Formula & Space group & System & Functional & Remark & Result \\
\hline
trigonal Si$_3$N$_4$ & No. 159 & α-Si$_3$N$_4$-type, (0001)[11$\bar{2}$0] shear, other stresses relaxed & RPBE & the indices depend on the axes' setting, which may be turned 180° about c from the usual one & true shear stress (at 1.4% shear strain) 1.73 GPa; true shear stress (at 3.5% shear strain) 4.32 GPa; true shear stress (at 7% shear strain) 8.64 GPa; true shear stress (at 10.5% shear strain) 12.9 GPa; true shear stress (at 14% shear strain) 17.2 GPa; true shear stress (at 17.5% shear strain) 21.5 GPa \\
heavily silicon-doped GaSb (F-43m, 1.1×10²¹ dopant atoms/cm³ on 6.25% of the gallium sites) & - & neutral dopants in a periodic supercell, lattice constants fixed at the undoped r2SCAN+rVV10 values, without SOC & r2SCAN meta-GGA & the same calculation in HSE06 missed its lab check; the sampled k-points may miss some valleys & Fermi level above the valence band edge 1.101 eV; rise of the absorption edge 0.649 eV; optical effective mass of the electrons 0.206 m_e; unscreened plasma energy 2.71 eV \\
H transfer from adsorbed CH$_2$CNH to the Ni/Si-terminated NiSi(010) surface (unit cell with b < a < c) to give CH$_2$CN* and H* & - & - & r2SCAN+rVV10//rev-vdW-DF2 & the same calculation in rev-vdW-DF2 missed its lab check & activation barrier from the adsorbed reactant 1.53 eV; energy of the transition state relative to the gas-phase reactant -1.73 eV \\
low-cristobalite SiO$_2$(101) (single-silanol coverage: 4.9 nm⁻²) & - & band of the Si-O stretch of OH bonded to Si (mixed with the bend of OH bonded to Si; motion of the slab's own bonds; the higher in wavenumber of 2 such; one mode per cell) at the reacting site before the step O-HfCl2(OH)* + H2O → O-HfCl(OH)2* + HCl (earlier: HfCl4 binds at O-H and loses Cl as HCl, then H2O replaces the grafted group's Cl with OH, releasing HCl), supercell cross-section 1.6 nm² & r2SCAN+rVV10 & not checked against measurements & infrared intensity (per cell, field normal to the surface) 4.4 km/mol \\
wurtzite AlN & P63mc & Ca on Al's site next to Ga on Al's site, charge +1, spin 1, about C1 symmetry, nucleus: Ca with 5 N at 2.16 to 2.86 Å, part of the defect, 2.22 Å from the atom with the most spin & DD-PBE0 on HSE06 geometries & the sign means little, as η is near 1 & quadrupole coupling eQVzz/h of ⁴³Ca -3.85 MHz \\
thermal ALD of TiSi on Si-terminated TiSi(210) (axes b < c < a) from Ti(C6H6)2, then SiH2I2 & - & doses: 10 Pa for 2 s then 100 Pa for 10 s, with 5 s purges & a mean-field microkinetic model on RPBE//rev-vdW-DF2 (worse than guessing on published processes) & this model missed its lab check; the model has no sink for the precursor's carbon, so any that stays limits growth; some by-products' volatility is assumed; no growth of TiSi; that may be false, as this functional puts deposition too far uphill & net Si growth per cycle (400 °C) 0.00 atoms/nm²; net Ti growth per cycle (400 °C) 0.00 atoms/nm² \\
phosphorus volume diffusion in crystalline fcc rhodium & - & - & DFT (PBEsol) & the same calculation in r2SCAN missed its lab check & activation energy including any defect formation 2.51 eV \\
amorphous In-Ga mixed oxide with a molar In-to-Ga ratio of 1:2 & - & O atom (bonded to 1 In and 2 Ga; 3.17 Å from the defect) at an O vacancy (charge +2; the missing O was bonded to 2 Ga; nearest metals Ga at 2.2 Å, Ga at 2.7 Å, Ga at 2.9 Å, In at 3.4 Å and In at 3.5 Å) & LAK on r2SCAN geometries & such values missed their lab check; a learned potential made the glass & quadrupole coupling C_Q of ¹⁷O 4.77 MHz \\
gaseous Cu(nacnac)(OH2) & - & name: aqua(N,N'-dimethyl-2,4-pentanediiminato)copper & ωB97M-V//ωB97X-D3(BJ) & not checked against measurements; a structure keeps a stray imaginary mode & adiabatic ionization energy 6.06 eV \\
monoclinic HfO$_2$($\bar{1}$11) fluorinated to 18.3 F atoms/nm² & - & C atom (bonded to 3 H and C; C-C 1.54 Å; one of 2 alike) of intact adsorbed AlEt3, coverage = 0.76/nm2 & PBEsol ΔSCF on r2SCAN+rVV10 geometries & not checked against measurements; the surface is metastable, as it has a lower form; partly dissociated, with a bond stretched by over 18%; a bond of the surface opens & core-level C 1s binding-energy shift (relative to C bonded to 3 H and C in gaseous AlEt3) -0.07 eV \\
originally adsorbate-free Si(111) in the (2×2) adatom/rest-atom reconstruction, with 15.6 Br nm⁻² added by adsorption & - & removal of one surface atom as SiBr2(g), 1.53 nm^2 surface supercell & HSE06//r2SCAN+rVV10 & not checked against measurements; a rebuilt layer, which a real surface needn't reach; an upper bound & removal energy (at the easiest site found, with any ligands taken from the surface) 1.41 eV \\
gas-phase ligand exchange Ir(EtCp)(cod) + AlCl3 → Ir(cod)Cl + Al(EtCp)Cl2 & - & cod: 1,5-cyclooctadiene & ωB97X-D3(BJ) & - & reaction entropy at 298 K and 1 bar 34.5 J/(mol K); zero-point contribution to the reaction enthalpy -0.5 kJ/mol \\
amorphous form of Ga$_2$O$_3$ & - & Ga atom (bonded to 4 O; 2.84 Å from the defect) at interstitial H (charge -1; as H on metal; nearest metals Ga at 1.5 Å, Ga at 2.5 Å, Ga at 2.8 Å, Ga at 3.0 Å and Ga at 3.2 Å) & r2SCAN meta-GGA & such values missed their lab check; a learned potential made the glass; usually not the lowest form at this charge; includes a lasting rearrangement of the glass & quadrupole coupling C_Q of ⁷¹Ga 14.0 MHz; field-gradient asymmetry η 0.23 \\
W(110), with half a layer of O in threefold hollows (2×1), after adsorbing 10.6 F per nm² & - & 1.13 nm² cell & r2SCAN+rVV10 & a rebuilt layer, which a real surface needn't reach; this method missed its lab check on level shifts & work function 6.08 eV; change in work function from the unmodified surface 0.96 eV \\
clean (111) surface of copper & - & C atom (in CO; bonded to O, and to 3 Cu of the surface) of the adsorbed product of the step W(CO)6 → W(CO)5* + CO*, coverage = 1.14/nm2 & r2SCAN ΔSCF on r2SCAN+rVV10 geometries & its lab check passed, but had no case like this; the product may have lower forms & core-level C 1s binding energy (from the Fermi level, calibrated to one measured line) 285.61 eV \\
slab of GaN with Si$_3$N$_4$-covered polar faces & - & N atom (bonded to 3 Ga at 1.87 to 1.88 Å; 3.6 Å from the defect's centre; 0.8 Å into the GaN from the interface at the N face (000-1) of GaN) at a Si dangling bond (backed by three N) (charge 0; spin moment 1 μB; 1.0 Å into the amorphous Si3N4 from the interface at the N face (000-1) of GaN) in a stack & PBEsol ΔSCF on HSE06 geometries & atoms' shifts narrowly missed their lab check; one small model of the interface; the mean of any spin-split line & core-level N 1s binding-energy shift (relative to the mean line inside the GaN without the defect) -0.82 eV \\